{"compound": "tetragonal Ag4In3", "space_group": "I4/mmm", "method": "DFT (r2SCAN)", "net spin moment [μB per atom]": 0.0}
{"compound": "cubic SrCdZn3Se5", "space_group": "P2_13", "method": "r2SCAN+rVV10", "weighted surface energy of the Wulff shape [J/m2]": 0.54, "flatness of the equilibrium crystal habit": 1, "particle elongation (Gibbs–Wulff construction)": 1, "Wulff shape sphericity Ψ": 0.95, "formation energy of a 5-nanometer particle [eV atom⁻¹]": -0.932}